Calculated properties

[GGA-PBEsol] B8 aluminum arsenide, Ta dopant on an Al site (TaAl), 1 out of 18: substitution energy = 0.38 eV
[GGA-PBEsol] P2 Pd1 W1 [P6_3/mmc], As dopant on a P site (AsP), 1 out of 16: substitution energy = 0.66 eV
[SCAN] Ge7 Sn5 [P3], P dopant on a Ge site (PGe) (next to 1 Ge and 3 Sn), 1 out of 21 (remark: doubtful: it includes the strain energy of another functional's geometry): substitution energy = 0.14 eV
[r²SCAN] Li2FeSiO4 [Pmn21], Cu substituting for Fe, 1 in 4: substitution energy = 0.89 eV
[vdW-DF2] Ge3 Si1 [P2_1/m], Sb dopant on a Ge site (SbGe) (site 4 of 6), 1 out of 24 (remark: doubtful: it includes the strain energy of another functional's geometry): substitution energy = 0.73 eV
[r²SCAN] Cs1 P3 Zn4 [P4/mmm], Sr dopant on a Cs site (SrCs), 1 out of 4 (remark: doubtful): substitution energy = -0.01 eV
[r2SCAN+SOC] Au2 Ca1 Sr2 [P4/mbm], Ta dopant on a Ca site (TaCa), 1 out of 6 (remark: doubtful: it includes the strain energy of another functional's geometry): substitution energy = 3.38 eV
[optPBE-vdW] Ge9 Si7 [P3m1], Sb dopant on a Ge site (SbGe) (site 6 of 9), 1 out of 27 (remark: doubtful: it includes the strain energy of another functional's geometry): substitution energy = 1.06 eV
[r2SCAN+rVV10] Ga1 Mn1 Rh2 [Fm-3m], Co dopant on a Mn site (CoMn), 1 out of 8: substitution energy = 0.87 eV
[GGA-PBEsol] Nb5 Te4 [I4/m], Mn dopant on a Nb site (MnNb) (7-fold site), 1 out of 15 (remark: doubtful: it relaxed to a cell whose proportions differ from the given one's by over 8%): substitution energy = 0.70 eV
[optB88-vdW] Co1 Cr1 Cu2 O4 [C2/m], F dopant on an O site (FO) (next to 3 Co and 1 Cu), 1 out of 16 (remark: doubtful: it includes the strain energy of another functional's geometry): substitution energy = 0.70 eV
[GGA-PBEsol] As1 Se3 Y4 [Pm-3m], Gd dopant on an Y site (GdY) (next to 2 As and 4 Se), 1 out of 16: substitution energy = -0.11 eV
[HSE] Ca1 Mg1 O8 S2 [P-3m1], Au dopant on a Mg site (AuMg), 1 out of 6 (remark: doubtful: it includes the strain energy of another functional's geometry): substitution energy = 8.82 eV
[MACE-MPA-0 (machine-learned potential)] SrAl4O7 [C2/c], Na substituting for Al (site 1 of 2), 1 in 8: substitution energy = 7.46 eV
[r2SCAN+SOC] beta-molybdenum digermanide [I4/mmm], Pt dopant on a Ge site (PtGe), 1 out of 18: substitution energy = 1.29 eV
[DFT-LDA] Pb1 S3 Sn1 [Pnma], Bi dopant on a Sn site (BiSn), 1 out of 8 (remark: doubtful: it includes the strain energy of another functional's geometry): substitution energy = 1.25 eV
[HSE] C5 Si2 Ti2 W1 [R3m], B dopant on a C site (BC) (site 3 of 5), 1 out of 20: substitution energy = 1.90 eV
[BEEF-vdW] Al4 Pt2 Rh1 Ru1 [P4mm], Au dopant on a Ru site (AuRu), 1 out of 4: substitution energy = 1.52 eV
[GGA-PBEsol] Ga1 Pd9 Zr2 [P4/mmm], Ta dopant on a Zr site (TaZr), 1 out of 4: substitution energy = 1.17 eV
[SevenNet-0 (machine-learned potential)] LiSrBO3 [P21/c], Ge substituting for B, 1 in 4: substitution energy = 4.17 eV
[PET-OMat-S (machine-learned potential)] C15 NbCr2 [Fd-3m], Na dopant on a Cr site (NaCr), 1 out of 16: substitution energy = 4.78 eV
[r²SCAN] Pt1 Ti3 [Pm-3n], Pd dopant on a Pt site (PdPt), 1 out of 8: substitution energy = 1.40 eV
[HSE] AlB2-type yttrium disilicide, Zn dopant on a Si site (ZnSi), 1 out of 16 (remark: doubtful: it includes the strain energy of another functional's geometry): substitution energy = -0.83 eV
[WC] Ga3 Pt4 Si1 Y2 [C222], Pb dopant on a Ga site (PbGa) (4-fold site), 1 out of 9 (remark: doubtful: it includes the strain energy of another functional's geometry): substitution energy = 2.46 eV